Simulation summary

r2SCAN+rVV10 gives the reaction N-H* + Mo(PhEt)2 → N-Mo(PhEt)(PhEt·H)* (Mo(PhEt)2 = bis(ethylbenzene)molybdenum) on amorphous Si3N4 with F and NH surface densities of 4.3 and 4.3 nm⁻², respectively (surface cell area 1.16 nm²) (remark: one patch of a glass that a learned potential made; the slab has a lower form) a Bader net atomic charge of the reacting N at the saddle point of -2.10 e, a Bader net atomic charge of the reacting H at the saddle point of 0.26 e, a Bader net atomic charge of the reacting Mo at the saddle point of 1.32 e and a Bader net atomic charge of the reacting C at the saddle point of -0.19 e.
r2SCAN+rVV10 gives the reaction TiBr4 → TiBr3* + Br* on clean TiN(100) surface (surface cell area 1.16 nm²) a Bader net atomic charge of the reacting N at the saddle point of -1.89 e and a Bader net atomic charge of the reacting Br at the saddle point of -0.68 e.